Compound & Space group & System & Functional & Remark & Strain energy [meV atom⁻¹] & Mean in-plane stress (negative in compression) [GPa] \\
\hline
O3-NaScO2 & R-3m & -1.5% biaxial strain in the (0001) plane & CHGNet 0.3.0 (machine-learned potential) & - & 4.403 & -3.954 \\
ordered BaCuP0.5Sb0.5 & #187 & (0001) plane strained biaxially by +1% & PET-OMAD-S (machine-learned potential) & - & 1.520 & 0.940 \\
AlV6Sb & #200 & (111) plane strained biaxially by -3% & PET-OMat-S (machine-learned potential) & - & 12.93 & -6.006 \\
Sn3Cd3Ba2Li2 & #8 & (100) plane strained biaxially by -2.25%, remaining dimensions unchanged & DFT (PBEsol) & doubtful: the k-mesh, or the interpolation on it, may be too coarse & 7.110 & -1.837 \\